Calculated properties

Crystal & Space group & Case & Method & Result & experimental value \\
\hline
TiHf3S3Se5 & Pm & sheet, 2-layer slab & HISS & calculated smallest direct gap 1.322 eV; hole mass (harmonic mean over directions) 0.207 m_e & - \\
ordered GaP0.2As0.8 & Imm2 & (100)-oriented surface, thickness t = 6.0 Å & DFT (LDA) & calculated smallest direct gap 0.540 eV & GaP0.2As0.8 (alloy, F-43m): band gap = 1.67 eV (polycrystal, 1e+17 carriers per cm³, 300 K, direct, electroreflectance) \\